First-principles data

formula	method	closest Hf contact distance at the base of the step [Å]	magnitude of the Hirshfeld spin moment at the step's foot [μ_B]
a single In adatom at a B step (with a triangular microfacet) of Hf(0001)	PBEsol	3.03	0.00